{"formula": "yttrium oxyorthogermanate", "sg": "P2₁/c", "xc": "r²SCAN", "field gradient Vzz (Ge) [×10²¹ V/m²]": 8.19, "field gradient's asymmetry (Ge)": 0.77, "quadrupole coupling size (Ge) [MHz]": 38.8, "highest NQR line (Ge) [MHz]": 6.15}